[a learned potential, harmonic, on a structure that the potential relaxed and DFT didn't] cubic GdMgOsH6 (space group F-43m), element: H: minimum optical mode frequency at Γ from a machine-learning force field (MLFF, imaginary modes negative) = 129 cm^-1, ML-potential frequency of the top Gamma-point phonon excluding the LO shift = 1859 cm^-1, MLIP-predicted frequency of the softest cell-doubling mode (negative for an unstable mode) = 65 cm^-1, largest imaginary phonon frequency from a machine-learning potential (given as negative, 0 if none) = 0 cm^-1, highest phonon frequency from a machine-learned interatomic potential = 1859 cm^-1, mean phonon frequency ⟨ω⟩ (MLIP) = 744 cm^-1
[a learned potential, harmonic, on a structure that the potential relaxed and DFT didn't] CaCu2Al2 (space group I4/mmm): minimum optical mode frequency at Γ from a machine-learning force field (MLFF, imaginary modes negative) = 128 cm^-1, ML-potential frequency of the top Gamma-point phonon excluding the LO shift = 295 cm^-1, MLIP-predicted frequency of the softest cell-doubling mode (negative for an unstable mode) = 76 cm^-1, largest imaginary phonon frequency from a machine-learning potential (given as negative, 0 if none) = 0 cm^-1, highest phonon frequency from a machine-learned interatomic potential = 311 cm^-1, mean phonon frequency ⟨ω⟩ (MLIP) = 182 cm^-1
[PET-MAD, harmonic, on a structure that the potential relaxed and DFT didn't] NaBa2O (space group I4/mcm): minimum optical mode frequency at Γ from a machine-learning force field (MLFF, imaginary modes negative) = 45 cm^-1, ML-potential frequency of the top Gamma-point phonon excluding the LO shift = 395 cm^-1, MLIP-predicted frequency of the softest cell-doubling mode (negative for an unstable mode) = 24 cm^-1, largest imaginary phonon frequency from a machine-learning potential (given as negative, 0 if none) = 0 cm^-1, highest phonon frequency from a machine-learned interatomic potential = 396 cm^-1, mean phonon frequency ⟨ω⟩ (MLIP) = 136 cm^-1
[PET-MAD, harmonic, on a structure that the potential relaxed and DFT didn't] YNi4B (space group P6/mmm): minimum optical mode frequency at Γ from a machine-learning force field (MLFF, imaginary modes negative) = 95 cm^-1, ML-potential frequency of the top Gamma-point phonon excluding the LO shift = 623 cm^-1, MLIP-predicted frequency of the softest cell-doubling mode (negative for an unstable mode) = 50 cm^-1, largest imaginary phonon frequency from a machine-learning potential (given as negative, 0 if none) = 0 cm^-1, highest phonon frequency from a machine-learned interatomic potential = 623 cm^-1, mean phonon frequency ⟨ω⟩ (MLIP) = 242 cm^-1
[a learned potential, harmonic, on a structure that the potential relaxed and DFT didn't] orthorhombic Ba3In2N4 (space group Pnna): minimum optical mode frequency at Γ from a machine-learning force field (MLFF, imaginary modes negative) = 24 cm^-1, ML-potential frequency of the top Gamma-point phonon excluding the LO shift = 550 cm^-1, MLIP-predicted frequency of the softest cell-doubling mode (negative for an unstable mode) = 23 cm^-1, largest imaginary phonon frequency from a machine-learning potential (given as negative, 0 if none) = 0 cm^-1, highest phonon frequency from a machine-learned interatomic potential = 579 cm^-1, mean phonon frequency ⟨ω⟩ (MLIP) = 229 cm^-1
[a learned potential, harmonic, on a structure that the potential relaxed and DFT didn't] BaSrTiO4 (space group I4mm): minimum optical mode frequency at Γ from a machine-learning force field (MLFF, imaginary modes negative) = 47 cm^-1, ML-potential frequency of the top Gamma-point phonon excluding the LO shift = 566 cm^-1, MLIP-predicted frequency of the softest cell-doubling mode (negative for an unstable mode) = 33 cm^-1, largest imaginary phonon frequency from a machine-learning potential (given as negative, 0 if none) = 0 cm^-1, highest phonon frequency from a machine-learned interatomic potential = 790 cm^-1, mean phonon frequency ⟨ω⟩ (MLIP) = 293 cm^-1
[a learned potential, harmonic, on a structure that the potential relaxed and DFT didn't] monoclinic SI2Cl2 (space group P2/c): minimum optical mode frequency at Γ from a machine-learning force field (MLFF, imaginary modes negative) = 26 cm^-1, ML-potential frequency of the top Gamma-point phonon excluding the LO shift = 527 cm^-1, MLIP-predicted frequency of the softest cell-doubling mode (negative for an unstable mode) = -15 cm^-1, largest imaginary phonon frequency from a machine-learning potential (given as negative, 0 if none) = -15 cm^-1, highest phonon frequency from a machine-learned interatomic potential = 527 cm^-1
[a learned potential, harmonic, on a structure that the potential relaxed and DFT didn't] ullmannite-type PdSbS: minimum optical mode frequency at Γ from a machine-learning force field (MLFF, imaginary modes negative) = 81 cm^-1, ML-potential frequency of the top Gamma-point phonon excluding the LO shift = 289 cm^-1, MLIP-predicted frequency of the softest cell-doubling mode (negative for an unstable mode) = 52 cm^-1, largest imaginary phonon frequency from a machine-learning potential (given as negative, 0 if none) = 0 cm^-1, highest phonon frequency from a machine-learned interatomic potential = 297 cm^-1, mean phonon frequency ⟨ω⟩ (MLIP) = 174 cm^-1
[a learned potential, harmonic, on a structure that the potential relaxed and DFT didn't] tetragonal HfSiS (space group P4/nmm), element: Si: minimum optical mode frequency at Γ from a machine-learning force field (MLFF, imaginary modes negative) = 105 cm^-1, ML-potential frequency of the top Gamma-point phonon excluding the LO shift = 355 cm^-1, MLIP-predicted frequency of the softest cell-doubling mode (negative for an unstable mode) = 64 cm^-1, largest imaginary phonon frequency from a machine-learning potential (given as negative, 0 if none) = 0 cm^-1, highest phonon frequency from a machine-learned interatomic potential = 417 cm^-1, mean phonon frequency ⟨ω⟩ (MLIP) = 251 cm^-1
[PET-OMat, harmonic (on a structure that the potential relaxed and DFT didn't)] tetragonal AgBaVSe4 (space group I-4), element: Ba: minimum optical mode frequency at Γ from a machine-learning force field (MLFF, imaginary modes negative) = -27 cm^-1, ML-potential frequency of the top Gamma-point phonon excluding the LO shift = 345 cm^-1, MLIP-predicted frequency of the softest cell-doubling mode (negative for an unstable mode) = -27 cm^-1, largest imaginary phonon frequency from a machine-learning potential (given as negative, 0 if none) = -27 cm^-1, highest phonon frequency from a machine-learned interatomic potential = 357 cm^-1
[a learned potential, harmonic, on a structure that the potential relaxed and DFT didn't] rhombohedral ordered K0.5Li0.5IO3 (space group R3), element: K: minimum optical mode frequency at Γ from a machine-learning force field (MLFF, imaginary modes negative) = 59 cm^-1, ML-potential frequency of the top Gamma-point phonon excluding the LO shift = 817 cm^-1, MLIP-predicted frequency of the softest cell-doubling mode (negative for an unstable mode) = 33 cm^-1, largest imaginary phonon frequency from a machine-learning potential (given as negative, 0 if none) = 0 cm^-1, highest phonon frequency from a machine-learned interatomic potential = 857 cm^-1, mean phonon frequency ⟨ω⟩ (MLIP) = 312 cm^-1
[a learned potential, harmonic, on a structure that the potential relaxed and DFT didn't] tetragonal disodium cyanamide (space group I4/mmm): minimum optical mode frequency at Γ from a machine-learning force field (MLFF, imaginary modes negative) = 138 cm^-1, ML-potential frequency of the top Gamma-point phonon excluding the LO shift = 1971 cm^-1, MLIP-predicted frequency of the softest cell-doubling mode (negative for an unstable mode) = 26 cm^-1, largest imaginary phonon frequency from a machine-learning potential (given as negative, 0 if none) = 0 cm^-1, highest phonon frequency from a machine-learned interatomic potential = 2156 cm^-1, mean phonon frequency ⟨ω⟩ (MLIP) = 458 cm^-1
[a learned potential, harmonic, on a structure that the potential relaxed and DFT didn't] orthorhombic lithium tetrafluoroborate (space group Pna2_1): minimum optical mode frequency at Γ from a machine-learning force field (MLFF, imaginary modes negative) = 67 cm^-1, ML-potential frequency of the top Gamma-point phonon excluding the LO shift = 1179 cm^-1, MLIP-predicted frequency of the softest cell-doubling mode (negative for an unstable mode) = 45 cm^-1, largest imaginary phonon frequency from a machine-learning potential (given as negative, 0 if none) = 0 cm^-1, highest phonon frequency from a machine-learned interatomic potential = 1210 cm^-1, mean phonon frequency ⟨ω⟩ (MLIP) = 457 cm^-1
[a learned potential, harmonic, on a structure that the potential relaxed and DFT didn't] β-yttrium disilicate (space group C2/m), element: Y: minimum optical mode frequency at Γ from a machine-learning force field (MLFF, imaginary modes negative) = 116 cm^-1, ML-potential frequency of the top Gamma-point phonon excluding the LO shift = 1100 cm^-1, MLIP-predicted frequency of the softest cell-doubling mode (negative for an unstable mode) = 63 cm^-1, largest imaginary phonon frequency from a machine-learning potential (given as negative, 0 if none) = 0 cm^-1, highest phonon frequency from a machine-learned interatomic potential = 1175 cm^-1, mean phonon frequency ⟨ω⟩ (MLIP) = 460 cm^-1
[a learned potential, harmonic, on a structure that the potential relaxed and DFT didn't] rhombohedral Ca3CoAlO6 (space group R-3c), element: Ca: minimum optical mode frequency at Γ from a machine-learning force field (MLFF, imaginary modes negative) = 183 cm^-1, ML-potential frequency of the top Gamma-point phonon excluding the LO shift = 701 cm^-1, MLIP-predicted frequency of the softest cell-doubling mode (negative for an unstable mode) = 111 cm^-1, largest imaginary phonon frequency from a machine-learning potential (given as negative, 0 if none) = 0 cm^-1, highest phonon frequency from a machine-learned interatomic potential = 728 cm^-1, mean phonon frequency ⟨ω⟩ (MLIP) = 378 cm^-1
[PET-OMAD, harmonic (on a structure that the potential relaxed and DFT didn't)] trigonal RbCu3Se2 (space group P-3m1), element: Cu: minimum optical mode frequency at Γ from a machine-learning force field (MLFF, imaginary modes negative) = 49 cm^-1, ML-potential frequency of the top Gamma-point phonon excluding the LO shift = 340 cm^-1, MLIP-predicted frequency of the softest cell-doubling mode (negative for an unstable mode) = 24 cm^-1, largest imaginary phonon frequency from a machine-learning potential (given as negative, 0 if none) = 0 cm^-1, highest phonon frequency from a machine-learned interatomic potential = 342 cm^-1, mean phonon frequency ⟨ω⟩ (MLIP) = 127 cm^-1
[a learned potential, harmonic, on a structure that the potential relaxed and DFT didn't] hexagonal PdHg2 (space group P6_222): minimum optical mode frequency at Γ from a machine-learning force field (MLFF, imaginary modes negative) = -16 cm^-1, ML-potential frequency of the top Gamma-point phonon excluding the LO shift = 137 cm^-1, MLIP-predicted frequency of the softest cell-doubling mode (negative for an unstable mode) = -16 cm^-1, largest imaginary phonon frequency from a machine-learning potential (given as negative, 0 if none) = -16 cm^-1, highest phonon frequency from a machine-learned interatomic potential = 151 cm^-1
[PET-MAD, harmonic (on a structure that the potential relaxed and DFT didn't)] Li6PbSi (space group P4/mmm), element: Li: minimum optical mode frequency at Γ from a machine-learning force field (MLFF, imaginary modes negative) = 96 cm^-1, ML-potential frequency of the top Gamma-point phonon excluding the LO shift = 412 cm^-1, MLIP-predicted frequency of the softest cell-doubling mode (negative for an unstable mode) = 44 cm^-1, largest imaginary phonon frequency from a machine-learning potential (given as negative, 0 if none) = 0 cm^-1, highest phonon frequency from a machine-learned interatomic potential = 432 cm^-1, mean phonon frequency ⟨ω⟩ (MLIP) = 252 cm^-1
[a learned potential, harmonic, on a structure that the potential relaxed and DFT didn't] tetragonal K2Hg6S7 (space group P-42_1m), element: K: minimum optical mode frequency at Γ from a machine-learning force field (MLFF, imaginary modes negative) = 14 cm^-1, ML-potential frequency of the top Gamma-point phonon excluding the LO shift = 370 cm^-1, MLIP-predicted frequency of the softest cell-doubling mode (negative for an unstable mode) = 15 cm^-1, largest imaginary phonon frequency from a machine-learning potential (given as negative, 0 if none) = 0 cm^-1, highest phonon frequency from a machine-learned interatomic potential = 374 cm^-1, mean phonon frequency ⟨ω⟩ (MLIP) = 147 cm^-1
[a learned potential, harmonic, on a structure that the potential relaxed and DFT didn't] KSr3SbO6 (space group R-3c), element: Sb: minimum optical mode frequency at Γ from a machine-learning force field (MLFF, imaginary modes negative) = 82 cm^-1, ML-potential frequency of the top Gamma-point phonon excluding the LO shift = 619 cm^-1, MLIP-predicted frequency of the softest cell-doubling mode (negative for an unstable mode) = 61 cm^-1, largest imaginary phonon frequency from a machine-learning potential (given as negative, 0 if none) = 0 cm^-1, highest phonon frequency from a machine-learned interatomic potential = 628 cm^-1, mean phonon frequency ⟨ω⟩ (MLIP) = 294 cm^-1
[a learned potential, harmonic, on a structure that the potential relaxed and DFT didn't] orthorhombic BaNi4Sb4 (space group Cmcm), element: Ba: minimum optical mode frequency at Γ from a machine-learning force field (MLFF, imaginary modes negative) = 11 cm^-1, ML-potential frequency of the top Gamma-point phonon excluding the LO shift = 258 cm^-1, MLIP-predicted frequency of the softest cell-doubling mode (negative for an unstable mode) = 8 cm^-1, largest imaginary phonon frequency from a machine-learning potential (given as negative, 0 if none) = 0 cm^-1, highest phonon frequency from a machine-learned interatomic potential = 258 cm^-1, mean phonon frequency ⟨ω⟩ (MLIP) = 130 cm^-1
[PET-MAD, harmonic, on a structure that the potential relaxed and DFT didn't] (CF4)(ClF3) (space group Cm): minimum optical mode frequency at Γ from a machine-learning force field (MLFF, imaginary modes negative) = 34 cm^-1, ML-potential frequency of the top Gamma-point phonon excluding the LO shift = 1236 cm^-1, MLIP-predicted frequency of the softest cell-doubling mode (negative for an unstable mode) = -2 cm^-1, highest phonon frequency from a machine-learned interatomic potential = 1260 cm^-1
[PET-OMat, harmonic (on a structure that the potential relaxed and DFT didn't)] ThZrSn (space group I4/mmm): minimum optical mode frequency at Γ from a machine-learning force field (MLFF, imaginary modes negative) = 58 cm^-1, ML-potential frequency of the top Gamma-point phonon excluding the LO shift = 188 cm^-1, MLIP-predicted frequency of the softest cell-doubling mode (negative for an unstable mode) = 29 cm^-1, largest imaginary phonon frequency from a machine-learning potential (given as negative, 0 if none) = 0 cm^-1, highest phonon frequency from a machine-learned interatomic potential = 188 cm^-1, mean phonon frequency ⟨ω⟩ (MLIP) = 109 cm^-1
[a learned potential, harmonic, on a structure that the potential relaxed and DFT didn't] orthorhombic trisodium phosphate (space group Pbcm): minimum optical mode frequency at Γ from a machine-learning force field (MLFF, imaginary modes negative) = -44 cm^-1, ML-potential frequency of the top Gamma-point phonon excluding the LO shift = 1094 cm^-1, MLIP-predicted frequency of the softest cell-doubling mode (negative for an unstable mode) = -33 cm^-1, largest imaginary phonon frequency from a machine-learning potential (given as negative, 0 if none) = -44 cm^-1, highest phonon frequency from a machine-learned interatomic potential = 1130 cm^-1